[r2SCAN] Ag2BiMnS4 (#31): E_f = -0.4 eV atom⁻¹
[r2SCAN+U+rVV10] CsBiMnCl6 (#149): E_f = -1.6 eV atom⁻¹
[r2SCAN] Y2Mn3RuSi4 (#115): E_f = -0.7 eV atom⁻¹
[r2SCAN+rVV10] Er5Bi3 (#62): E_f = -0.8 eV atom⁻¹
[r2SCAN] Mn3Pd4Cu (Fmmm): E_f = -0.5 eV atom⁻¹
[r2SCAN] NbCo (Cmcm): E_f = -0.1 eV atom⁻¹
[r2SCAN] SrAg2AuIn (#44): E_f = -0.4 eV atom⁻¹
[r2SCAN] La3IrPt2Ga3 (P-62m): E_f = -1.0 eV atom⁻¹
[r2SCAN+rVV10] CsInSnI4 (I4mm): E_f = -0.8 eV atom⁻¹
[r2SCAN] ZnGa12Al6 (#148): E_f = 0.1 eV atom⁻¹
[r2SCAN] MgAu3Ga (#59): E_f = -0.3 eV atom⁻¹
[r2SCAN] Hf6VBi2 (#189): E_f = -0.2 eV atom⁻¹
[r2SCAN+rVV10] K3Pm2TbTe6 (#12): E_f = -1.7 eV atom⁻¹
[r2SCAN] ScNbAs (#62): E_f = -1.0 eV atom⁻¹
[r2SCAN+rVV10] TlCeAuSe3 (#63): E_f = -1.1 eV atom⁻¹
[r2SCAN+rVV10] LiBaP (#187): E_f = -1.1 eV atom⁻¹
[r2SCAN] InPF6 (#166): E_f = -2.6 eV atom⁻¹
[r2SCAN] CsMoHP2O9 (#14): E_f = -2.2 eV atom⁻¹
[r2SCAN] MgP2 (#33): E_f = -0.5 eV atom⁻¹
[r2SCAN+U] Sr2UAmO6 (#14): E_f = -3.4 eV atom⁻¹
[r2SCAN] Hf2ZrZn6 (#191): E_f = -0.3 eV atom⁻¹
[r2SCAN] La2Ir2Ga (#71): E_f = -0.8 eV atom⁻¹
[r2SCAN] Ti2MnPt2CuAl2 (P-4m2): E_f = -0.7 eV atom⁻¹
[r2SCAN] BaPt3Ag2 (P6/mmm): E_f = -0.5 eV atom⁻¹